DFT results

## gas-phase reaction GeCl3(OMe) → GeCl2(OMe) + Cl
a collision-limit estimate on r²SCAN-D4//PBE0-D3(BJ) results
remark: not checked against measurements
log₁₀ of the upper-bound high-pressure-limit rate coefficient in s⁻¹ at 200 °C: -23.1
log₁₀ of the upper-bound high-pressure-limit rate coefficient in s⁻¹ at 300 °C: -16.0
log₁₀ of the upper-bound high-pressure-limit rate coefficient in s⁻¹ at 400 °C: -11.0

## bare TiN (100) substrate, surface Ti atom (bonded to 5 N, and to F of the adsorbate; 0.1 Å below the adsorbate-free surface's top heavy atom; one of 2 alike) beside intact adsorbed CF3COOH, coverage 0.86 per nm²
RPBE ΔSCF on r²SCAN+rVV10 geometries results
remark: its lab check passed, but had no case like this; at best metastable, as a reacted form is lower
ΔBE(Ti 2p3/2) vs. the substrate peak: -0.03 eV

## Al impurity at the coincidence-matched Ru(0001)/Ta(110) (bcc) heterointerface, one solute atom per 0.76 nm², matched at 6:5 surface cells, rotated by 19.5°, Ta strained by 0.2% and -1.8%
r2SCAN results
remark: not checked against measurements; an idealized interface, with no sites tried inside the Ta; the conductor would break within itself first
impurity segregation energy at the cleaved Ta surface with respect to a substitutional site in the Ru bulk (negative values favour segregation): 0.54 eV

## C54 TiSi₂ (space group Fddd, #70), Cr-on-Ti substitution
RPBE results
remark: not checked against measurements
relaxation volume ΔV_rel: -7.5 Å³
local moment of the impurity atom: 0.0 μ_B
difference in total spin moment between the defective and perfect supercells, M(defect) − M(perfect): 0.0 μ_B
formation energy sensitivity to equibiaxial tensile strain in the (001) plane, ∂E_form/∂ε: 100 meV/%
strain coefficient of the formation energy for uniaxial stress along [100], tension positive: 47 meV/%

## C (space group Fd3̄m, #227), substitutional Sn impurity, neutral, 1e20 defects/cm³, 300 K, relaxation-time approximation
PBEsol (partly with r²SCAN force constants) + T-matrix and Boltzmann transport results
remark: the same calculation in r2SCAN missed its lab check; from a small supercell, whose images affect the defect strongly
phonon frequency at 50% cumulative lattice thermal conductivity: 13 THz
phonon mean free path Λ corresponding to a normalized cumulative thermal conductivity of 50%: 120 nm

## Mg₂Rh (space group I4/mmm, #139)
r²SCAN with spin–orbit coupling + Boltzmann transport results
remark: the same calculation in r2SCAN missed its lab check
ρa(673 K), phonon-limited: 16.6 μΩ-cm
phonon-limited electrical resistivity along c at 673 K: 11.8 μΩ-cm
direction-averaged phonon-limited resistivity at 673 K: 14.6 μΩ-cm

## InGaZnO4 (space group P2/m), vacancy of In next to interstitial H, with its cations ordered, in its lowest form at each charge
DD-r²SCAN results
remark: not checked against measurements
lowest principal value of the elastic dipole tensor for q = -2, EF = E_VBM (positive = expansive): -2.4 eV
middle eigenvalue of the elastic dipole tensor, charge state -2, EF at the valence band maximum (positive for lattice expansion): 1.0 eV
maximum eigenvalue of the elastic dipole tensor Pij for q = -2 and EF = E_VBM (positive = expansive): 2.6 eV

## bare Cu(111) slab, reaction RuO4 → RuO3* + O* at a full inhibitor layer of acetylacetone (enol) (bound by Hacac → C5H7O2* + ½ H2; 2.7 per nm²), less one molecule per cell,, 1.48 nm² cell
optB88-vdW//r²SCAN+rVV10 results
remark: not checked against measurements
transition-state energy referenced to the reactants at infinite separation: -2.45 eV
energy barrier with respect to the adsorbed state: 0.68 eV
ΔETS = ETS(with inhibitor) − ETS(without inhibitor), best site on each surface: -0.55 eV
ΔE_rxn (separated reactants → adsorbed products): -2.51 eV